compound & space group & system & functional & remark & E_surf [J/m²] \\
\hline
Hf2 V1 Zn1 & P4/mmm, tetragonal & (110)-oriented surface, 11.6 Å film & PET-OMat-S (machine-learned potential) & - & 1.69 \\
Ba2GeO2Te2 & P21/m & (010) surface, 15.9 Å film & DFT (r2SCAN) & - & 0.32 \\
Au1 Li1 P2 & C2/m, monoclinic & (010)-oriented surface, 14.5 Å film & PET-OMat-S (machine-learned potential) & - & 0.64 \\
B1 N2 Sc1 & C2/m, monoclinic & (001)-oriented surface, 9.8 Å film & DFT (PBEsol) & - & 0.27 \\
Pt1 Ru1 & P-6m2, hexagonal & (11-20)-oriented surface, 4.1 Å film & DFT (r2SCAN) & - & 2.47 \\
ordered Cd0.4Zn0.6S0.8Se0.2 & I-4m2, tetragonal & (100)-oriented surface, 5.9 Å film & MACE-MPA-0 (machine-learned potential) & - & 0.39 \\
Sr3MgIn & Cmcm & (001) surface, 8.7 Å film & HISS & doubtful: it includes the strain energy of another functional's geometry & 0.50 \\
Ni1 Rh4 & Immm, orthorhombic & (001)-oriented surface, 13.2 Å film & hybrid DFT (HSE06) & doubtful: it includes the strain energy of another functional's geometry & 2.68 \\